Task: estimate the ωB97M-V with measured sublimation enthalpies and rev-vdW-DF2's formation energy of the solid result for the reaction 5 [AlH(CH3)2]2(g) + TiI4(g) → TiAl2(s) + 4 Al(CH3)3(g) + 4 Al(CH3)2I(g) + 5 H2(g) (remark: this method missed its lab check).
Answer: ΔH(298 K) of reaction 0.51 eV

Task: estimate the ωB97M(2) with measured sublimation enthalpies result for the reaction MoO2F2(g) + 6 HCOOH(g) → Mo(s) + 6 CO2(g) + 3 H2(g) + 2 H2O(g) + 2 HF(g) (remark: the same calculation in ωB97M-V missed its lab check).
Answer: ΔH(298 K) of reaction -1.21 eV

Task: estimate the CCSD(T) with measured sublimation enthalpies result for the process RhH(PF$_{3}$)$_{4}$(gas) + 1/8 (CH$_{3}$)$_{3}$CNH$_{2}$(gas) → Rh(solid) + 4 PF$_{3}$(gas) + 1/2 CH$_{4}$(gas) + 1/8 NH$_{3}$(gas).
Answer: ΔH(298 K) of reaction 1.60 eV

Task: estimate the ωB97M(2) with measured sublimation enthalpies and rev-vdW-DF2's formation energy of the solid result for the reaction 2 Al(CH3CH(CH2)CH3)3(g) + 1/2 [RhCl(CO)2]2(g) → RhAl(s) + Al(CH3CH(CH2)CH3)2Cl(g) + 4 CH3C(CH2)CH3(g) + 2 CO(g) + 2 H2(g) (remark: the same calculation in ωB97M-V missed its lab check).
Answer: ΔH(298 K) of reaction 0.47 eV

Task: estimate the ωB97M(2) with measured sublimation enthalpies result for the reaction Ru(acac)2(CO)2(g) + 2 SiH(CH3)3(g) → Ru(s) + 2 SiH3OC(CH3)(CHC(CH3)(O))(g) + 7/2 C2H4(g) + CO2(g) (acac: acetylacetonate) (remark: the same calculation in ωB97M-V missed its lab check).
Answer: ΔH(298 K) of reaction 4.90 eV

Q: What does ωB97M-V with measured sublimation enthalpies and rev-vdW-DF2's formation energy of the solid give for the reaction TiBr4(g) + 5/2 [AlCl3]2(g) + 7/2 H2(g) → TiAl(s) + 4 AlBrCl2(g) + 7 HCl(g) (remark: this method missed its lab check)?
A: The ΔH(298 K) of reaction is 9.33 eV.

Task: estimate the CCSD(T) with measured sublimation enthalpies and rev-vdW-DF2's formation energy of the solid result for the reaction MoO2Cl2(g) + 2 SiCl4(g) + 7 H2(g) → MoSi2(s) + 10 HCl(g) + 2 H2O(g).
Answer: ΔH(298 K) of reaction 3.59 eV

Q: What does ωB97M-V with measured sublimation enthalpies and rev-vdW-DF2's formation energy of the solid give for the reaction Ti(CH3)2Cp2(g) + 3 Al(CH3)3(g) → Al3Ti(s) + 21/5 CpH(g) + 89/10 H2(g) (remark: this method missed its lab check)?
A: The ΔH(298 K) of reaction is 5.69 eV.

Task: estimate the CCSD(T) with measured sublimation enthalpies and rev-vdW-DF2's formation energy of the solid result for the reaction TiF4(g) + 8 SiH3Cl(g) → TiSi2(s) + 4 SiCl2(g) + 2 SiF2(g) + 12 H2(g).
Answer: ΔH(298 K) of reaction 6.52 eV

Task: estimate the ωB97M(2) with measured sublimation enthalpies and rev-vdW-DF2's formation energy of the solid result for the gas-to-solid reaction forming one NiSi$_{2}$(s) from Ni(CO)$_{4}$(g) and 2 SiH$_{4}$(g), with 4 CO(g) and 4 H$_{2}$(g) as by-products (remark: the same calculation in ωB97M-V missed its lab check).
Answer: ΔH(298 K) of reaction 2.59 eV

Q: What does ωB97M(2) with measured sublimation enthalpies and rev-vdW-DF2's formation energy of the solid give for the growth of solid Ni$_{2}$Si from vapor-phase reactants (2 Ni(CO)$_{4}$ + 3 SiH$_{2}$I$_{2}$ → Ni$_{2}$Si + 2 SiHI$_{3}$↑ + 8 CO↑ + 2 H$_{2}$↑) (remark: the same calculation in ωB97M-V missed its lab check)?
A: The ΔH(298 K) of reaction is 6.20 eV.

Task: estimate the CCSD(T) with measured sublimation enthalpies and rev-vdW-DF2's formation energy of the solid result for the reaction Ta((CH3)3CN)(N(CH3)2)3(g) + 4 SiH3Cl(g) → TaSi2(s) + CH3C(CH2)CH3(g) + 2 CH3NCH2(g) + 2 SiCl2(g) + 2 HCN(g) + 19/2 H2(g).
Answer: ΔH(298 K) of reaction 7.90 eV

Task: estimate the CCSD(T) with measured sublimation enthalpies and rev-vdW-DF2's formation energy of the solid result for the reaction 4 Ru(tmm)(CO)3(g) + 95/3 Al(CH3)3(g) + 16/3 H2(g) → Ru4Al13(s) + 56/3 AlH(CH3)2(g) + 8 C2H2(g) + 12 CO(g) + 173/3 CH3(g) (tmm: trimethylenemethane).
Answer: ΔH(298 K) of reaction 118.64 eV

Q: What does ωB97M-V with measured sublimation enthalpies give for the reaction IrCp(CO)2(g) + 5 O2(g) → Ir(s) + 5 CO2(g) + 2 CO(g) + 5/2 H2(g) (remark: this method missed its lab check)?
A: The ΔH(298 K) of reaction is -20.49 eV.

Q: What does ωB97M-V with measured sublimation enthalpies and rev-vdW-DF2's formation energy of the solid give for the reaction 2/3 Ru3(CO)12(g) + 3/2 Si2H6(g) → Ru2Si3(s) + 8 CO(g) + 9/2 H2(g) (remark: this method missed its lab check)?
A: The ΔH(298 K) of reaction is -0.97 eV.

Task: estimate the ωB97M-V with measured sublimation enthalpies and rev-vdW-DF2's formation energy of the solid result for the reaction Co(Me-amd)2(g) + 2 SiH3N(CH3)2(g) → CoSi2(s) + 2 CH3NC(CH3)NCH2(g) + 2 CH3NCH2(g) + 5 H2(g) (Me-amd: N,N'-dimethylacetamidinate) (remark: this method missed its lab check).
Answer: ΔH(298 K) of reaction 2.64 eV

Q: What does CCSD(T) with measured sublimation enthalpies give for the reaction 5 Al(C2H5)3(g) + TaCl5(g) → Ta(s) + 5 Al(C2H5)2Cl(g) + 5/2 C2H4(g) + 5/2 C2H6(g)?
A: The ΔH(298 K) of reaction is -2.48 eV.

Task: estimate the CCSD(T) with measured sublimation enthalpies and rev-vdW-DF2's formation energy of the solid result for the reaction 3 Ir(C2H4)2Cp(g) + 10 SiH3Cl(g) → Ir3Si5(s) + 3 CpH(g) + 5 SiCl2(g) + 6 C2H4(g) + 27/2 H2(g).
Answer: ΔH(298 K) of reaction 1.93 eV

Q: What does ωB97M-V with measured sublimation enthalpies and rev-vdW-DF2's formation energy of the solid give for the reaction Ru(acac)3(g) + 1/2 Si2H6(g) → RuSi(s) + 3 CH3CHO(g) + 3 C2H4(g) + 3 CO(g) (acac: acetylacetonate) (remark: this method missed its lab check)?
A: The ΔH(298 K) of reaction is 2.50 eV.